{"formula": "MgRhScZn", "sg": "F4̄3m", "case": "point defect Cu_Rh, 1/8 substitution", "xc": "OFR2", "density of states within about 0.4 eV of the Fermi level [states/eV per atom]": 0.566}